Calculated properties

ordered Mg₀.₂₅Cd₀.₂₅Zn₀.₅O(112̄0) surface (space group P3m1), film thickness 4.9 Å by SevenNet-l3i5 (machine-learned potential) -> surface energy σ 0.88 J/m²
ZnAl3C3 (space group R3m), (11-20) surface, 5.1 Å film by PET-OMat-S (machine-learned potential) -> surface energy σ 1.65 J/m²
ordered TlAl₀.₅In₀.₅Se₂(100) surface (space group I4̄2m), film thickness 4.0 Å by rev-vdW-DF2 (remark: doubtful: it includes the strain energy of another functional's geometry) -> surface energy σ 0.33 J/m²
LiMgPtSn (space group F-43m), (110) surface, 9.1 Å film by SevenNet-l3i5 (machine-learned potential) -> surface energy σ 0.62 J/m²